DFT (r2SCAN) gives an O atom (bonded to 1 In, 1 Ga and 1 Zn; 2.79 Å from the defect) at interstitial H (charge -1; as a hydroxyl; nearest metals Ga at 2.5 Å, Zn at 2.6 Å, Zn at 2.6 Å, Zn at 2.9 Å and Ga at 2.9 Å) in amorphous In-Ga-Zn oxide (In:Ga:Zn = 1:1:4) (remark: such values missed their lab check; a learned potential made the glass; it may ionize in a larger cell; metals trap two of the electrons, and in HSE06 such forms are almost never as stable as charge +1; the sign means little, as η is near 1) a ¹⁷O C_Q of 3.46 MHz and an EFG tensor asymmetry of 0.91.
r2SCAN with semicore states gives an O atom (bonded to 3 In and 1 Ga at 1.84 to 2.32 Å) in amorphous In-Ga-O with In:Ga = 1:1 (defect-free, quenched sample 6) (remark: such values missed their lab check; a learned potential made the glass) a ¹⁷O C_Q of 2.67 MHz.
HSE06 on r2SCAN geometries gives an O atom (bonded to 4 In; 3.78 Å from the defect) at interstitial H (charge -1; as a hydroxyl; nearest metals Zn at 2.5 Å, In at 2.7 Å, In at 2.9 Å, In at 2.9 Å and In at 3.1 Å) in amorphous In-Zn-O with In:Zn = 5:1 (remark: such values missed their lab check; a learned potential made the glass; it may ionize in a larger cell; metals trap two of the electrons, and in HSE06 such forms are almost never as stable as charge +1; includes a lasting rearrangement of the glass) a ¹⁷O C_Q of -3.10 MHz.
r2SCAN with semicore states gives an O atom (bonded to 3 In and 1 Ga at 2.06 to 2.34 Å) in amorphous In-Ga-O with In:Ga = 2:1 (defect-free, quenched sample 5) (remark: such values missed their lab check; a learned potential made the glass) a ¹⁷O C_Q of 1.61 MHz.
DFT (r2SCAN) gives an O atom (of a hydroxyl; neighbours Ga at 2.00 Å (which has 5 O), In at 2.38 Å (6 O); H at 0.966 Å; 0.97 Å from the defect) at interstitial H (charge -1; as a hydroxyl; nearest metals Ga at 2.4 Å, Ga at 2.7 Å, Ga at 2.7 Å, In at 2.7 Å and In at 2.8 Å) in amorphous In-Ga-Zn-O (In:Ga:Zn = 1:3:2) (remark: such values missed their lab check; a learned potential made the glass; metals trap two of the electrons, and in HSE06 such forms are almost never as stable as charge +1) a ¹⁷O C_Q of -6.89 MHz and an EFG tensor asymmetry of 0.27.
LAK on r2SCAN geometries predicts that an O atom (bonded to 3 In and 1 Zn; 3.75 Å from the defect) at interstitial H (charge +1; as a hydroxyl; nearest metals In at 2.6 Å, In at 2.7 Å, In at 2.7 Å, Zn at 2.9 Å and Ga at 2.9 Å) in amorphous In-Ga-Zn-O (In:Ga:Zn = 5:1:6) (remark: such values missed their lab check; a learned potential made the glass; includes a lasting rearrangement of the glass) has a ¹⁷O C_Q of 2.77 MHz.
HSE06 on r2SCAN geometries gives an O atom (bonded to 2 In and 2 Zn; 3.60 Å from the defect) at interstitial H (charge +1; as a hydroxyl; nearest metals Zn at 2.4 Å, Ga at 2.4 Å, In at 2.4 Å, Zn at 2.6 Å and In at 2.7 Å) in amorphous In-Ga-Zn-O (In:Ga:Zn = 2:1:3) (remark: such values missed their lab check; a learned potential made the glass; includes a lasting rearrangement of the glass; the sign means little, as η is near 1) a ¹⁷O C_Q of -1.80 MHz.
DFT (r2SCAN) gives an O atom (bonded to 1 In and 3 Zn; 3.69 Å from the defect) at interstitial H (charge -1; as a hydroxyl; nearest metals Zn at 2.2 Å, Zn at 2.4 Å, Zn at 2.5 Å, Zn at 2.5 Å and Zn at 2.6 Å) in amorphous In-Zn-O with In:Zn = 1:3 (remark: such values missed their lab check; a learned potential made the glass; it may ionize in a larger cell; metals trap two of the electrons, and in HSE06 such forms are almost never as stable as charge +1) a ¹⁷O C_Q of -0.95 MHz and an EFG tensor asymmetry of 0.36.
DFT (r2SCAN) predicts that an O atom (bonded to 3 In and 1 Ga; 3.97 Å from the defect) at interstitial H (charge -1; as H on metal; nearest metals In at 1.8 Å, Zn at 2.5 Å, Ga at 2.9 Å, In at 3.1 Å and Ga at 3.1 Å) in amorphous InGaZnO4 (cooled at 3 K/ps) (remark: such values missed their lab check; a learned potential made the glass; usually not the lowest form at this charge; includes a lasting rearrangement of the glass) has a ¹⁷O C_Q of 2.36 MHz and an EFG tensor asymmetry of 0.59.
DFT (r2SCAN) gives an O atom (bonded to 3 In and 1 Ga; 3.71 Å from the defect) at interstitial H (charge -1; as a hydroxyl; nearest metals In at 2.6 Å, In at 2.6 Å, In at 3.0 Å, In at 3.0 Å and Ga at 3.2 Å) in amorphous In-Ga-O with In:Ga = 3:1 (remark: such values missed their lab check; a learned potential made the glass; it may ionize in a larger cell; metals trap two of the electrons, and in HSE06 such forms are almost never as stable as charge +1; includes a lasting rearrangement of the glass) a ¹⁷O C_Q of 1.45 MHz and an EFG tensor asymmetry of 0.40.
LAK on r2SCAN geometries predicts that an O atom (bonded to 1 In and 2 Ga; 2.09 Å from the defect) at interstitial H (charge -1; as a hydroxyl; nearest metals Ga at 2.5 Å, Ga at 2.6 Å, Ga at 2.8 Å, Ga at 3.0 Å and Ga at 3.2 Å) in amorphous In-Ga-O with In:Ga = 1:5 (remark: such values missed their lab check; a learned potential made the glass; metals trap two of the electrons, and in HSE06 such forms are almost never as stable as charge +1; includes a lasting rearrangement of the glass) has a ¹⁷O C_Q of 3.65 MHz.
HSE06 on r2SCAN geometries predicts that an O atom (bonded to 3 In; 2.50 Å from the defect) at interstitial H (charge -1; as H on metal; nearest metals In at 1.8 Å, In at 2.0 Å, In at 3.1 Å, In at 3.2 Å and In at 3.2 Å) in In2O3 with an amorphous structure (remark: such values missed their lab check; a learned potential made the glass; usually not the lowest form at this charge) has a ¹⁷O C_Q of 4.25 MHz.